The reaction Sb(CH3)3(g) → Sb(CH3)2* + CH3* (dissociative adsorption) at the two atoms of one dimer (bare Ge and bare Ge) on Ge(001)-(2×1):H surface, apart from the reacting sites (2.56 nm² simulation cell) was studied in rev-vdW-DF2//r2SCAN+rVV10 (remark: not checked against measurements; one fragment hasn't reached its own site; other bonds change too), where its E$_{rxn}$ (product vs. separated reactants) equals -1.62 eV.
Within HSE06, an As vacancy near the interface of Al2O3 on In0.5Ga0.5As(110) (3.1 Å into the In0.5Ga0.5As from interface 1, the upper (110) face of In0.5Ga0.5As against Al2O3, at a site bonded to 2 Ga + 2 In, Fermi level at the VBM of In0.5Ga0.5As, against grey As) (remark: one site in one model; includes a wider rearrangement of the stack; not converged with the cell's size; not checked against measurements) is found to have an E^f (q = -1) of 2.31 eV, an E^f (q = -2) of 3.42 eV and an E^f (q = -3) of 4.42 eV.
Within PBEsol, the band of the antisymmetric Mo-O stretch of O bonded to two Hf and Mo (mixed with the symmetric Hf-O stretch of O bonded to two Hf and Mo; the lower in wavenumber of 2 such; one mode per cell) at the reacting site after the step O-H* + O-MoO2Cl* → (O)2MoO2* + HCl (earlier: MoO2Cl2 binds at O-H and loses Cl as HCl) on hydroxylated (001) surface of monoclinic HfO$_{2}$ with 7.6 bridging OH groups per nm² (slab model with a cell area of 1.1 nm²) (remark: such values missed their lab check in r2SCAN+rVV10; the product may have lower forms; less sure, as it couples to atoms that were held) is found to have a ν̃_harm of 541 1/cm.
Within r2SCAN+rVV10, the band of the O-H stretch of weakly hydrogen-bonded OH bonded to Si (the lower in wavenumber of 2 such; one mode per cell) at the reacting site before the step O-SiMe3* + AlMe3 → O-AlMe2* + SiMe4 (earlier: SiMe3(NMe2) binds at O-H and loses NMe2 as HNMe2) on hydroxylated α-cristobalite SiO$_{2}$(101) (single silanols, 4.9 OH/nm²) (slab model with a cell area of 1.6 nm²) (remark: not checked against measurements) is found to have an infrared intensity per cell for polarization perpendicular to the surface of 15 km/mol.
the reaction Al(hfac)* → Al* + hfac* on Al-terminated θ-CuAl2(001) precovered with 8.2 F per nm² (1.83 nm² cell, hfac: hexafluoroacetylacetonate) was studied in harmonic transition-state theory on RPBE//rev-vdW-DF2 (remark: the surface itself rearranges; the layer rearranges into a lower form than its reference; an adsorbed state may be short-lived; the barrier may be too high, as the path starts above the reactants' lowest state; the layer rearranges into a higher form than its reference, and a lower one may exist; may include a further rebuilding of the surface), where its log10 of the reverse rate constant in s⁻¹ at 300 °C, per site at unit coverages equals 0.2.
A Ga atom (bonded to 4 O at 1.78 to 1.93 Å; 4.3 Å from the defect's centre; 1.1 Å into the amorphous InGaZnO4 from the interface) at C on O's site with added H (charge +5; 5.2 Å into the amorphous InGaZnO4 from the interface) in a stack of amorphous SiO$_{2}$ film on amorphous InGaZnO$_{4}$ was studied in PBEsol ΔSCF on HSE06 geometries (remark: atoms' shifts narrowly missed their lab check; one small model of the interface; includes a wider rearrangement of the stack; an unsure alignment; atoms move off their sites), where its Ga 2p binding energy shift relative to the average inside the defect-free amorphous InGaZnO$_{4}$ equals 0.74 eV, its Ga 2p binding energy shift due to initial-state effects, relative to the line averaged over the interior of the amorphous InGaZnO$_{4}$ before the defect is introduced equals 0.54 eV and its final-state relaxation component of the gallium 2p photoemission shift from the average line inside the amorphous InGaZnO$_{4}$ before the defect is introduced equals 0.20 eV.
An O atom (of a hydroxyl; neighbours Ga at 1.95 Å (which has 4 O), Zn at 2.23 Å (5 O), In at 2.42 Å (5 O); H at 0.984 Å; 0.98 Å from the defect) at an O vacancy holding two H (charge +2; as one H on metal and a hydroxyl; the missing O was bonded to 1 In, 1 Ga and 1 Zn; nearest metals Ga at 2.0 Å, In at 2.2 Å, Zn at 2.2 Å, Ga at 3.2 Å and Ga at 3.8 Å) in amorphous mixed oxide of indium, gallium and zinc in the atomic proportions 1:4:1 was studied in r2SCAN (remark: not checked against measurements; a learned potential made the glass; without the cell's charged background, about 0.2 eV higher per unit of positive charge; with the core hole its sign may differ), where its O 1s XPS binding energy shift (initial-state approximation) referenced to the mean of all O sites in the defect-free film equals 1.05 eV and its O 1s binding energy shift without final-state effects, relative to the same atom in the absence of the defect equals 1.35 eV.
Within ωB97M-V//ωB97X-D3(BJ), the gas-phase ligand exchange MoO2(acac)2 + SiH2I2 → MoO2(acac)I + SiH2IOC(CH3)(CHC(CH3)(O)) (acac: acetylacetonate) (remark: not checked against measurements) is found to have a heat of reaction ΔH at 298 K of 18.3 kJ/mol, a reaction Gibbs free energy (T = 100 °C, p = 1 bar) of 9.4 kJ/mol, a reaction Gibbs free energy (T = 200 °C, p = 1 bar) of 7.2 kJ/mol, a reaction Gibbs free energy (T = 300 °C, p = 1 bar) of 5.0 kJ/mol and a reaction Gibbs free energy (T = 400 °C, p = 1 bar) of 2.8 kJ/mol.
Within TASK, V_O with added Cl near the a-HfO$_{2}$/a-SiO$_{2}$ interface (5.5 Å deep in a-HfO$_{2}$, measured from interface 1) (remark: one site in one model; shallow levels aren't counted; includes a wider rearrangement of the stack; its depth differs with its charge) is found to have a q(E$_{F}$ = E$_{VBM}$), a-HfO$_{2}$ of 1 e and a most stable charge state when E$_{F}$ lies at the CBM of a-HfO$_{2}$ of -1 e.
Within r2SCAN with half a core hole, an O atom (neighbours Ga at 1.90 Å (which has 4 O), Zn at 1.97 Å (4 O), In at 2.16 Å (5 O), In at 2.42 Å (5 O)) in InGaZnO$_{4}$ (amorphous, low density, 4.75 g/cm³) (defect-free, melt-quenched sample 5, broadened by 1 eV, energy scale aligned to the experimental peak of ZnO) (remark: not checked against measurements; a learned potential made the glass) is found to have an O K-edge absorption intensity at the top of peak 1 of 4 (as a cross section) of 0.99 Mb, a cross section at the 2nd of 4 maxima in the O K-edge NEXAFS of 1.00 Mb, an O K-edge NEXAFS cross section at the 3rd of 4 maxima of 0.94 Mb and a σ$_{peak}$ (O K-edge, peak 4 of 4) of 0.50 Mb.
The Sc-N pair (Sc$_{Ga}$–N$_{i}$) in wurtzite GaN [P6$_{3}$mc] (charge +1, spin 1, about Cs symmetry, nucleus: Ga with 4 N at 1.90 to 1.93 Å, 1.93 Å from the atom with the most spin) was studied in r2SCAN on HSE06 geometries, where its ⁶⁹Ga quadrupolar coupling constant C$_{Q}$ equals 40.2 MHz and its spin density integrated over the atom's Voronoi cell equals 0.038 electrons.
Al-site Pt (Pt$_{Al}$) in ordered In$_{0.25}$Al$_{0.75}$As [P$\bar{4}$3m] (ordered phase of the alloy) was studied in HSE06, where its nearest-neighbour distance d$_{NN}$ of Pt (neighbour: As), charge -2 equals 2.45 angstrom and its Pt off-site displacement, q = -2 equals 0.01 angstrom.
Within rev-vdW-DF2, the reaction 2 Ni(tmeda)Cl2(g) + 13/3 Al(CH3)3(g) → Ni2Al3(s) + 4/3 AlCl3(g) + 2 tmeda(g) + 13/4 C2H4(g) + 13/2 CH4(g) (tmeda: tetramethylethylenediamine) (remark: this method missed its lab check, putting depositions too far uphill) is found to have a reaction energy (electronic) of -6.89 eV, a Gibbs free energy of reaction at 200 °C and 1 bar partial pressure of each gas of -10.34 eV, a Gibbs free energy of reaction at 300 °C and 1 bar partial pressure of each gas of -11.02 eV and a Gibbs free energy of reaction at 400 °C and 1 bar partial pressure of each gas of -11.68 eV.
Within r2SCAN with a full core hole, an O atom (of a hydroxyl; neighbours Ga at 1.87 Å (which has 4 O), Ga at 2.19 Å (5 O); H at 0.972 Å; 0.97 Å from the defect) at interstitial H (charge +1; as a hydroxyl; nearest metals Ga at 2.3 Å, Ga at 2.8 Å, Ga at 2.9 Å, Zn at 2.9 Å and Ga at 3.1 Å) in non-crystalline Ga-Zn oxide of metal composition Ga:Zn = 5:1 (broadening = 1 eV, energy calibrated to expt. ZnO peak) (remark: not checked against measurements; a learned potential made the glass) is found to have an O K-edge absorption intensity at the top of peak 1 of 2 (as a cross section) of 1.50 Mb and a cross section at the 2nd of 2 maxima in the O K-edge NEXAFS of 0.95 Mb.
Within r2SCAN+rVV10, a C atom (bonded to 2 H, C and Al, and to W of the surface; C-C 1.52 Å, C-Al 2.16 Å, C-surface W 2.44 Å) of intact adsorbed AlEt3 on bare W(110) (coverage 0.88 per nm²) (remark: at best metastable, as a reacted form is lower) is found to have a d$_{min}$(C–H) of 1.10 angstrom, a longest C–H bond length of 1.12 angstrom and a vertical distance above the highest heavy atom of the adsorbate-free surface of 2.5 angstrom.
A Br atom (bonded to Si and Co of the surface; one of 2 alike) of reacted SiBr4 (split into Br2Si (on Co and Si) and 2 × Br (on Co and Si)) on Si-terminated bare CoSi$_{2}$(111) surface (outermost trilayer Si-Co-Si) (θ = 0.91 nm⁻²) was studied in RPBE ΔSCF on r2SCAN+rVV10 geometries (remark: its lab check passed, but had no case like this; other products may be lower), where its binding energy of the Br 3d5/2 photoemission line (zero at the Fermi level, calibrated using one measured line) equals 68.99 eV.
Cl at a vacancy trap on the Si sublattice of molybdenum silicide MoSi$_{2}$ [I4/mmm] (Cl coordinated by 5 Mo and 9 Si) was studied in r2SCAN, where its Cl LVM energy (lowest of 3 modes, fixed host) equals 28 meV, its energy quantum of the second-highest of the three localised chlorine vibrations with the host held fixed equals 28 meV and its highest vibrational mode energy ħω of Cl (host atoms fixed) equals 31 meV.
Within HSE06 on r2SCAN geometries, a Ga atom (bonded to 5 O; 3.25 Å from the defect) at interstitial H (charge +1; as a hydroxyl; nearest metals Ga at 2.2 Å, Ga at 2.4 Å, Ga at 2.5 Å, In at 2.9 Å and Ga at 3.3 Å) in non-crystalline In-Ga oxide of metal composition In:Ga = 1:2 (remark: such values missed their lab check; a learned potential made the glass) is found to have a ⁷¹Ga quadrupole coupling C_Q (eQV_zz/h) of -14.0 MHz.
a regular Si-O bond near the interface of SiO$_{2}$ on Si(001) (0.7 Å into the amorphous SiO2 from interface 1, total charge 0, reaction: Si-O + NH3 → Si-NH2 + H-O) was studied in r2SCAN+rVV10 (remark: one path at one site in one model; the bonds that change differ from those named; not checked against measurements), where its E$_{FS}$ − E$_{IS}$ equals 1.64 eV.
a Se vacancy with added 2 F near the interface of amorphous Al2O3 on monolayer WSe2 (1.6 Å into the monolayer WSe2 from interface 1) was studied in r2SCAN+rVV10 (remark: one site in one model; a metastable level in HSE06; the passivant doesn't stay bonded at the defect; the same calculation in HSE06 missed its lab check), where its (-2/-3) charge transition level above the VBM of monolayer WSe$_{2}$ equals 1.39 eV.
Within harmonic transition-state theory on rev-vdW-DF2, (CH3)2NNH2* → CH3N(CH2)NH2* + H* on Mo(110) precovered with 5.3 Br/nm² (1.12 nm² surface supercell) (remark: this method missed its lab check on clean surfaces' barriers; may be too fast, as any rise to the separated fragments isn't counted) is found to have a log10 of the rate constant of the forward reaction in s⁻¹ at 200 °C of 8.7, a log10 of the rate constant of the forward reaction in s⁻¹ at 300 °C of 9.4 and a log10 of the rate constant of the forward reaction in s⁻¹ at 400 °C of 9.9.
An In atom (bonded to 5 O; 2.63 Å from the defect) at an O vacancy (charge +2; the missing O was bonded to 2 In and 1 Ga; nearest metals Ga at 2.0 Å, In at 2.2 Å, In at 2.6 Å, In at 3.0 Å and Ga at 3.4 Å) in non-crystalline In-Ga oxide of metal composition In:Ga = 2:1 was studied in r2SCAN (remark: not checked against measurements; a learned potential made the glass; without the cell's charged background, about 0.2 eV higher per unit of positive charge; with the core hole its sign may differ), where its In 1s XPS binding energy shift (initial-state approximation) referenced to the mean of all In sites in the defect-free film equals 0.14 eV and its In 1s binding energy shift without final-state effects, relative to the same atom in the absence of the defect equals 0.09 eV.
substitutional Zr at a site 3.7 Å below the Rh(100) surface was studied in rev-vdW-DF2 (remark: this method missed its lab check on pure metals), where its substitutional energy of Zr at the Rh site (μ_Zr and μ_Rh from the pure solids) equals -2.00 eV.
HCOOH(ads) on Pt(111) was studied in detailed balance with unit sticking on r2SCAN+rVV10//rev-vdW-DF2 (remark: the same calculation in rev-vdW-DF2 missed its lab check on binding energies), where its log10(k$_{des}$/s⁻¹) at 200 °C equals 8.0, its log10(k$_{des}$/s⁻¹) at 300 °C equals 9.4 and its log10(k$_{des}$/s⁻¹) at 400 °C equals 10.4.